DFT results

S diffusion in bulk Ir by RPBE+D4 (remark: the same calculation in r2SCAN missed its lab check) -> S–V pair migration energy (Ir sites) 1.95 eV